Computed values

The (11-20) facet of NbZrCN [P3m1, #156] (6.2 Å film) was studied in PBEsol, where its work function equals 3.64 eV. Within PET-OMat-S (machine-learned potential), Hg5S3Se2 [R3m, #160] is found to have a volume of 28.5 Å³/atom. NaLiNb2O6 [R3] was studied in PBEsol, where its density equals 4.559 g/cm³, its mean distance to the nearest neighbour equals 1.957 Å, its lattice constant a equals 5.337 Å, its lattice constant c equals 13.81 Å and its mean distance from Nb to its 6 nearest neighbours equals 1.998 Å. InCd3 [R-3m, #166] was studied in MACE-MPA-0 (machine-learned potential) (remark: doubtful: it relaxed to a cell whose proportions differ from the given one's by over 8%), where its lowest optical phonon at the zone centre (negative if imaginary) equals 25.18 cm⁻¹.